Relaxed structures from a DFT study of Al(CH3)2Cl adsorbed on Al/Cu-terminated θ-CuAl2(101)

They can include metastable forms and reference structures, such as a clean host or a free molecule. Learned potentials proposed many of the starting structures, and made any amorphous part.

A slab (Al49C2ClCu24H6), relaxed in rev-vdW-DF2 with the first 30 atoms held:
82
Lattice="12.0884 0 0 -3.0221 11.6434 0 0 0 22.5" pbc="T T F"
Al 3.979 2.763 6
Al 10.023 2.763 6
Al 0.957 6.644 6
Al 7.001 6.644 6
Al -2.065 10.525 6
Al 3.979 10.525 6
Cu 0 1.254 6.348
Cu 6.044 1.254 6.348
Cu 3.022 5.135 6.348
Cu 9.066 5.135 6.348
Cu 0 9.016 6.348
Cu 6.044 9.016 6.348
Al 0.957 3.626 6.696
Al 7.001 3.626 6.696
Al 3.979 7.507 6.696
Al 10.023 7.507 6.696
Al 0.957 11.388 6.696
Al 7.001 11.388 6.696
Al 2.065 1.235 7.896
Al 8.11 1.235 7.896
Al -0.957 5.116 7.896
Al 5.088 5.116 7.896
Al 2.065 8.997 7.896
Al 8.11 8.997 7.896
Cu 3.022 3.607 8.244
Cu 9.066 3.607 8.244
Cu 0 7.488 8.244
Cu 6.044 7.488 8.244
Cu 3.022 11.369 8.244
Cu 9.066 11.369 8.244
Al 5.067 2.082 8.59
Al 11.124 2.098 8.58
Al 2.045 5.961 8.591
Al 8.084 5.955 8.578
Al -0.993 9.84 8.595
Al 5.068 9.835 8.593
Al 7.013 3.571 9.748
Al 10.044 7.425 9.712
Al 0.958 11.323 9.75
Al 6.983 11.376 9.703
Al 0.976 3.567 9.761
Al 3.99 7.438 9.763
Cu 3.01 2.037 10.145
Cu 9.046 2.055 10.124
Cu 2.997 9.801 10.144
Cu -0.011 5.913 10.15
Cu 6.027 5.912 10.151
Cu 9.031 9.821 10.195
Al 0.96 0.499 10.51
Al 7.004 0.504 10.482
Al 3.985 4.364 10.509
Al 10.036 4.362 10.507
Al 0.975 8.235 10.508
Al 7.005 8.231 10.523
Al 11.072 1.984 11.646
Al 8.065 5.836 11.649
Al -0.978 9.748 11.618
Al 5.035 9.779 11.61
Al 5.032 1.983 11.663
Al 2.019 5.867 11.659
Cu 9.123 8.115 11.946
Cu 3.043 0.415 12.03
Cu 9.069 0.465 12.007
Cu 0.024 4.284 12.034
Cu 6.062 4.288 12.039
Cu 3.053 8.185 12.033
Al 1.66 2.498 12.345
Al 7.694 2.492 12.339
Al 4.674 6.376 12.35
Al 1.667 10.277 12.347
Al 7.699 10.356 12.26
Al -1.351 6.351 12.359
Al 9.365 0.373 14.48
Cl 8.088 10.203 14.483
H 11.331 2.044 14.889
H 4.581 10.136 14.851
H 6.947 0.075 15.317
C 4.832 11.091 15.34
C 10.369 1.813 15.373
H 9.784 2.747 15.398
H 10.582 1.525 16.416
H 5.063 10.876 16.397

A slab (Al49C2ClCu24H6), relaxed in rev-vdW-DF2 with the first 30 atoms held:
82
Lattice="12.0884 0 0 -3.0221 11.6434 0 0 0 22.5" pbc="T T F"
Al 3.979 2.763 6
Al 10.023 2.763 6
Al 0.957 6.644 6
Al 7.001 6.644 6
Al -2.065 10.525 6
Al 3.979 10.525 6
Cu 0 1.254 6.348
Cu 6.044 1.254 6.348
Cu 3.022 5.135 6.348
Cu 9.066 5.135 6.348
Cu 0 9.016 6.348
Cu 6.044 9.016 6.348
Al 0.957 3.626 6.696
Al 7.001 3.626 6.696
Al 3.979 7.507 6.696
Al 10.023 7.507 6.696
Al 0.957 11.388 6.696
Al 7.001 11.388 6.696
Al 2.065 1.235 7.896
Al 8.11 1.235 7.896
Al -0.957 5.116 7.896
Al 5.088 5.116 7.896
Al 2.065 8.997 7.896
Al 8.11 8.997 7.896
Cu 3.022 3.607 8.244
Cu 9.066 3.607 8.244
Cu 0 7.488 8.244
Cu 6.044 7.488 8.244
Cu 3.022 11.369 8.244
Cu 9.066 11.369 8.244
Al 5.062 2.074 8.578
Al 11.112 2.08 8.591
Al 2.046 5.954 8.593
Al 8.073 5.958 8.595
Al -0.977 9.845 8.59
Al 5.08 9.86 8.579
Al 7.022 3.543 9.712
Al 10.025 7.441 9.75
Al 3.962 7.495 9.703
Al 0.969 11.333 9.748
Al 0.968 3.557 9.764
Al 7.02 11.33 9.76
Cu -0.025 5.92 10.144
Cu 3.002 9.817 10.125
Cu 9.054 9.799 10.145
Cu 3.005 2.031 10.151
Cu 9.055 2.031 10.15
Cu 6.009 5.939 10.195
Al 0.963 0.483 10.509
Al 7.015 0.481 10.506
Al 3.983 4.349 10.522
Al 10.042 4.354 10.507
Al 0.961 8.266 10.483
Al 7.004 8.261 10.51
Al 5.043 1.954 11.649
Al 2.013 5.897 11.611
Al 8.09 5.867 11.617
Al 5.028 9.747 11.647
Al 11.086 1.986 11.659
Al -1.011 9.745 11.662
Cu 6.102 4.233 11.945
Cu 3.04 0.407 12.039
Cu 9.091 0.402 12.034
Cu 0.031 4.304 12.034
Cu 3.027 8.227 12.009
Cu 9.088 8.177 12.03
Al 1.652 2.495 12.349
Al -1.354 6.396 12.347
Al 4.676 6.473 12.259
Al 1.651 10.255 12.339
Al 7.705 10.261 12.344
Al 7.716 2.47 12.359
Cl 5.072 6.31 14.479
Al 3.339 8.137 14.481
H 1.564 6.271 14.862
H 5.333 9.774 14.889
C 1.825 7.224 15.349
H 0.924 7.859 15.331
C 4.363 9.567 15.367
H 3.797 10.513 15.38
H 2.061 7.008 16.405
H 4.562 9.284 16.415

A slab (Al49C2ClCu24H6), relaxed in rev-vdW-DF2 with the first 30 atoms held:
82
Lattice="12.0884 0 0 -3.0221 11.6434 0 0 0 22.5" pbc="T T F"
Al 3.979 2.763 6
Al 10.023 2.763 6
Al 0.957 6.644 6
Al 7.001 6.644 6
Al -2.065 10.525 6
Al 3.979 10.525 6
Cu 0 1.254 6.348
Cu 6.044 1.254 6.348
Cu 3.022 5.135 6.348
Cu 9.066 5.135 6.348
Cu 0 9.016 6.348
Cu 6.044 9.016 6.348
Al 0.957 3.626 6.696
Al 7.001 3.626 6.696
Al 3.979 7.507 6.696
Al 10.023 7.507 6.696
Al 0.957 11.388 6.696
Al 7.001 11.388 6.696
Al 2.065 1.235 7.896
Al 8.11 1.235 7.896
Al -0.957 5.116 7.896
Al 5.088 5.116 7.896
Al 2.065 8.997 7.896
Al 8.11 8.997 7.896
Cu 3.022 3.607 8.244
Cu 9.066 3.607 8.244
Cu 0 7.488 8.244
Cu 6.044 7.488 8.244
Cu 3.022 11.369 8.244
Cu 9.066 11.369 8.244
Al 5.076 2.087 8.585
Al 11.107 2.078 8.575
Al 2.05 5.968 8.59
Al 8.105 5.957 8.618
Al -0.969 9.848 8.592
Al 5.072 9.843 8.59
Al 0.958 3.569 9.73
Al 7.01 3.563 9.758
Al 3.993 7.448 9.756
Al 10.042 7.467 9.754
Al 0.974 11.325 9.764
Al 7.011 11.327 9.758
Cu 3.02 2.039 10.14
Cu 9.046 2.041 10.146
Cu 3.011 9.803 10.149
Cu 9.046 9.805 10.133
Cu -0.019 5.939 10.16
Cu 6.04 5.924 10.154
Al 0.972 0.471 10.501
Al 7.009 0.488 10.511
Al 3.998 4.372 10.508
Al 10.027 4.381 10.521
Al 0.964 8.264 10.51
Al 7.007 8.256 10.499
Al 11.087 1.985 11.602
Al 2.034 5.879 11.624
Al 5.05 1.996 11.659
Al 8.093 5.886 11.685
Al -1.015 9.754 11.655
Al 5.043 9.753 11.659
Cu 3.044 0.422 12.034
Cu 9.093 0.419 12.034
Cu 0.039 4.303 12
Cu 6.076 4.31 12.037
Cu 3.043 8.184 12.035
Cu 9.085 8.182 12
Al 1.66 2.511 12.281
Al 7.71 2.514 12.347
Al 4.697 6.406 12.347
Al 7.71 10.265 12.344
Al -1.28 6.463 12.402
Al 1.657 10.271 12.354
Al 0.17 4.514 14.512
Cl -0.559 6.817 14.577
H 9.788 3.746 14.763
H 2.627 5.299 14.871
H 10.898 2.434 15.215
C 10.737 3.523 15.278
H 2.419 3.626 15.43
C 1.933 4.615 15.384
H 10.609 3.783 16.342
H 1.817 4.976 16.42

A slab (Al49C2ClCu24H6), relaxed in rev-vdW-DF2 with the first 30 atoms held:
82
Lattice="12.0884 0 0 -3.0221 11.6434 0 0 0 22.5" pbc="T T F"
Al 3.979 2.763 6
Al 10.023 2.763 6
Al 0.957 6.644 6
Al 7.001 6.644 6
Al -2.065 10.525 6
Al 3.979 10.525 6
Cu 0 1.254 6.348
Cu 6.044 1.254 6.348
Cu 3.022 5.135 6.348
Cu 9.066 5.135 6.348
Cu 0 9.016 6.348
Cu 6.044 9.016 6.348
Al 0.957 3.626 6.696
Al 7.001 3.626 6.696
Al 3.979 7.507 6.696
Al 10.023 7.507 6.696
Al 0.957 11.388 6.696
Al 7.001 11.388 6.696
Al 2.065 1.235 7.896
Al 8.11 1.235 7.896
Al -0.957 5.116 7.896
Al 5.088 5.116 7.896
Al 2.065 8.997 7.896
Al 8.11 8.997 7.896
Cu 3.022 3.607 8.244
Cu 9.066 3.607 8.244
Cu 0 7.488 8.244
Cu 6.044 7.488 8.244
Cu 3.022 11.369 8.244
Cu 9.066 11.369 8.244
Al 5.072 2.087 8.59
Al 11.128 2.076 8.619
Al 2.053 5.967 8.592
Al 8.094 5.962 8.59
Al -0.981 9.84 8.575
Al 5.076 9.849 8.585
Al 0.957 11.332 9.731
Al 0.976 3.586 9.754
Al 7.015 3.566 9.756
Al 3.996 7.444 9.764
Al 10.033 7.446 9.758
Al 7.01 11.326 9.758
Cu -0.02 5.924 10.133
Cu 6.033 5.922 10.149
Cu 3.02 9.802 10.14
Cu 9.046 9.803 10.146
Cu 9.061 2.042 10.154
Cu 3.002 2.058 10.161
Al 0.96 0.5 10.521
Al 7.019 0.491 10.508
Al 3.986 4.383 10.51
Al 10.028 4.375 10.499
Al 0.972 8.233 10.501
Al 7.009 8.251 10.511
Al 5.055 1.998 11.625
Al -1.001 9.747 11.602
Al 11.114 2.005 11.685
Al 2.007 5.874 11.655
Al 8.065 5.872 11.659
Al 5.05 9.758 11.659
Cu 3.06 0.422 12.001
Cu 9.098 0.428 12.037
Cu 0.018 4.301 12
Cu 6.064 4.303 12.035
Cu 3.043 8.185 12.034
Cu 9.092 8.182 12.034
Al 7.719 2.524 12.348
Al -1.357 6.384 12.344
Al 1.66 10.274 12.282
Al 7.71 10.277 12.347
Al 1.74 2.58 12.402
Al 4.679 6.39 12.354
Al 3.175 0.63 14.513
Cl 2.45 2.935 14.58
H -2.32 11.51 14.759
H 5.634 1.407 14.879
H -1.214 10.196 15.211
C -1.373 11.285 15.275
C 4.936 0.724 15.39
H 2.397 11.377 15.435
H -1.501 11.544 16.339
H 4.819 1.084 16.426

A slab (Al49C2ClCu24H6), relaxed in rev-vdW-DF2 with the first 30 atoms held:
82
Lattice="12.0884 0 0 -3.0221 11.6434 0 0 0 22.5" pbc="T T F"
Al 3.979 2.763 6
Al 10.023 2.763 6
Al 0.957 6.644 6
Al 7.001 6.644 6
Al -2.065 10.525 6
Al 3.979 10.525 6
Cu 0 1.254 6.348
Cu 6.044 1.254 6.348
Cu 3.022 5.135 6.348
Cu 9.066 5.135 6.348
Cu 0 9.016 6.348
Cu 6.044 9.016 6.348
Al 0.957 3.626 6.696
Al 7.001 3.626 6.696
Al 3.979 7.507 6.696
Al 10.023 7.507 6.696
Al 0.957 11.388 6.696
Al 7.001 11.388 6.696
Al 2.065 1.235 7.896
Al 8.11 1.235 7.896
Al -0.957 5.116 7.896
Al 5.088 5.116 7.896
Al 2.065 8.997 7.896
Al 8.11 8.997 7.896
Cu 3.022 3.607 8.244
Cu 9.066 3.607 8.244
Cu 0 7.488 8.244
Cu 6.044 7.488 8.244
Cu 3.022 11.369 8.244
Cu 9.066 11.369 8.244
Al 5.084 2.076 8.619
Al 11.117 2.087 8.59
Al 2.049 5.962 8.59
Al 8.097 5.967 8.592
Al -0.968 9.849 8.585
Al 5.063 9.841 8.576
Al 7.001 11.332 9.732
Al 0.971 3.567 9.756
Al 7.021 3.585 9.755
Al 3.989 7.446 9.758
Al 10.04 7.444 9.764
Al 0.966 11.326 9.758
Cu -0.011 5.922 10.149
Cu 6.024 5.924 10.134
Cu 3.002 9.803 10.146
Cu 9.064 9.802 10.14
Cu 3.017 2.043 10.154
Cu 9.047 2.058 10.16
Al 0.975 0.491 10.508
Al 7.004 0.501 10.521
Al 3.984 4.375 10.499
Al 10.03 4.383 10.51
Al 7.015 8.234 10.501
Al 0.965 8.251 10.511
Al 11.099 1.998 11.625
Al 5.043 9.748 11.602
Al 5.071 2.005 11.685
Al 2.021 5.872 11.659
Al 8.052 5.874 11.654
Al -0.994 9.759 11.659
Cu 3.054 0.429 12.037
Cu 9.103 0.423 12.003
Cu 0.02 4.303 12.035
Cu 6.063 4.301 11.999
Cu 3.049 8.182 12.034
Cu 9.088 8.185 12.034
Al 1.675 2.525 12.347
Al 4.687 6.383 12.344
Al 1.666 10.277 12.347
Al 7.704 10.275 12.282
Al 7.785 2.581 12.404
Al -1.365 6.39 12.355
Al 9.222 0.639 14.514
Cl 8.497 2.944 14.58
H 3.728 11.518 14.766
H 11.679 1.423 14.875
H 4.837 10.205 15.217
C 4.677 11.294 15.28
C 10.984 0.737 15.387
H 8.448 11.392 15.431
H 4.55 11.554 16.345
H 10.868 1.096 16.424
